DFT results

GaAs (F-43m) with Zr on 6.25% of the Ga sites (1.4×10²¹ cm⁻³), periodic array of neutral dopants, at the undoped r2SCAN lattice, no spin-orbit coupling by DFT-r2SCAN (remark: not checked against measurements) → band-center energy of the second-lowest Zr d level in the majority-spin conduction band, referenced to the VBM 2.23 eV, second-lowest majority-spin Zr d conduction-band level bottom above the VBM 1.91 eV, upper band edge of the 2nd-lowest Zr d level (majority spin) in the CB above the VB edge 2.54 eV, fractional occupancy of the second-lowest Zr d-derived level in the conduction band, majority spin 0.0 %, Zr-projected weight of the second-lowest majority-spin Zr d level within the conduction band 34 %